DFT results

PBE0 predicts that Mg6SSe2Te3 [Pm, No. 6] (-1.2% biaxial strain in the (100) plane) has a calculated band gap of 3.41 eV.
DFT (LDA) predicts that Tl4Pt2S2TeSe [Cm, No. 8] has a calculated band gap of 0.00 eV.